DFT results

| compound | space group | system | method | calculated band gap [eV] | expt. |
|---|---|---|---|---|---|
| (001)-oriented ordered TiTa₀.₅Nb₀.₅O₄ surface | Immm | film thickness 10.1 Å | HSE06 | 0.0 | - |
| TiPd4 | I4/m | - | HSE06 | 0.0 | - |
| La₂Sc₄Ge₃O₂ | I4/mmm | - | r2SCAN+rVV10 | 0.0 | - |
| LaYAl2 | P4/mmm | (110) surface, 20.6 Å film | HSE06 | 0.0 | - |
| (110)-oriented Au₈Ag surface | I4/mmm | film thickness 18.3 Å | PBEsol | 0.0 | - |
| CsHSe | R3m | - | sX-LDA | 3.1 | - |
| SrAs₂SeS₃ | P1 | - | HSE06 | 2.1 | - |
| Pt₄Ni₅ | I4/mmm | - | PBEsol | 0.0 | - |
| RhGa3 | P42/mnm | (100) surface, 16.2 Å film | HSE06 | 0.0 | - |
| rhombohedral arsenic | - | atomically thin sheet, 1-layer | HSEsol | 2.3 | bulk As (amorphous): band gap 1.18 eV (300 K) |
| (112̄0)-oriented ordered Rb₀.₅K₀.₅CdAs surface | P3̄m1 | film thickness 11.3 Å | HISS | 1.3 | - |
| SrZnGa | Imm2 | (100) surface, 9.2 Å film | HSE06 | 0.0 | - |